Computed values

According to PBEsol on rescaled r²SCAN geometries, fluorine trapped by the nitrogen vacancy in zirconium nitride (space group Fm-3m, no. 225) (remark: not checked against measurements) has a log10 of the vacancy concentration per host atom required to trap 50% of the F at 100 °C of -45.3, a log10 of the vacancy concentration per host atom required to trap 50% of the F at 400 °C of -25.5 and a log10 of the vacancy concentration per host atom required to trap 50% of the F at 800 °C of -16.4.